Simulation summary

Task: estimate the MACE-MPA-0 (machine-learned potential) result for a carbon-on-nitrogen substitution (C_N) in barium nitride BaN2 (C2/c) (1 in 16).
Answer: ΔE_sub 0.1 eV

Task: estimate the PBE result for In substituting for Ge in GeSc2Te4 (I-4m2) (1 in 5).
Answer: ΔE_sub -0.1 eV

Q: What does r2SCAN+D3(BJ) give for I substituting for Te (next to 3 Ta) in TaMoSe2Te2 (P3m1) (1 in 8)?
A: The ΔE_sub is -0.6 eV.

Q: What does PBEsol give for an aluminum-on-silicon substitution (Al_Si) in Sn3SiGe4 (P-43m) (1 in 4)?
A: The ΔE_sub is -0.1 eV.

Task: estimate the PBEsol result for a silicon-on-carbon substitution (Si_C) in Zr2CS MAX phase (1 in 8).
Answer: ΔE_sub 2.2 eV

Q: What does SevenNet-l3i5 (machine-learned potential) give for a cadmium-on-antimony substitution (Cd_Sb) in Ge2SbAuTe5 (P3m1) (1 in 4) (remark: doubtful: it includes the strain energy of another functional's geometry)?
A: The ΔE_sub is -0.4 eV.

Q: What does PBEsol give for a silicon-on-boron substitution (Si_B) in ScBS3 (I-4m2) (1 in 5)?
A: The ΔE_sub is -1.7 eV.

Q: What does PBE+D3(BJ) give for a selenium-on-sulfur substitution (Se_S) (site 6 of 9) in monoclinic TaS3 (1 in 36)?
A: The ΔE_sub is 0.6 eV.

Task: estimate the PBE result for As substituting for P (next to 6 Mn and 3 Ni) in MnNiP (P-62m) (1 in 9) (remark: doubtful: it includes the strain energy of another functional's geometry).
Answer: ΔE_sub 1.0 eV

Q: What does PBEsol give for a calcium-on-strontium substitution (Ca_Sr) in cubic SrTiO3 (Pm-3m) (1 in 8) (remark: doubtful: the cell's symmetry or starting geometry may have kept it from a lower structure)?
A: The ΔE_sub is 0.4 eV.

Task: estimate the PBE result for a gallium-on-silicon substitution (Ga_Si) (4-fold site) in Si2CGe (P3m1) (1 in 18) (remark: doubtful: it includes the strain energy of another functional's geometry).
Answer: ΔE_sub 0.0 eV

Q: What does PBE give for a tin-on-indium substitution (Sn_In) (site 1 of 3) in scandium indium oxide ScIn3O6 (R3) (1 in 9)?
A: The ΔE_sub is 0.8 eV.